DFT results

## (010)-oriented PtPd₅Si₃ surface (Amm2, No. 38), 5.6 Å slab
PET-OMat-S (machine-learned potential) results
surface energy γ: 1.40 J m⁻²

## (101)-oriented Mg₂Ni surface (I4/mcm, No. 140), 4.0 Å slab
LDA results
calculated band gap: 0.00 eV

## Re₂B (I4/mcm, No. 140), Cr_Re center, on 1 of 16 sublattice sites
LDA results
DOS near EF (about ±0.4 eV): 0.484 states/eV per atom

## ordered In₀.₄Ga₀.₄Al₀.₂P (R3m, No. 160)
PBE results
me*: 0.09 m_0

## (001)-oriented PtSn₄ surface (Ccce, No. 68), 9.8 Å slab
r2SCAN results
remark: doubtful: it includes the strain energy of another functional's geometry
surface energy γ: 0.65 J m⁻²

## LuNbSe₆ (Pm, No. 6), atomically thin sheet, 2L
vdW-DF-C09 results
remark: doubtful
work function Φ: 5.64 eV

## wurtzite AlP (P63mc), (10-10) surface, 16.7 Å film
PBEsol results
average nearest-neighbor distance: 2.340 Å
film thickness measured between the outermost atomic centers: 14.91 Å
minimum atomic pair distance r_min: 2.255 Å

## BiSbSeTe₂ (R3m, No. 160), atomically thin sheet, 2L
HSE06 results
remark: doubtful
E_vac − E_VBM: 4.73 eV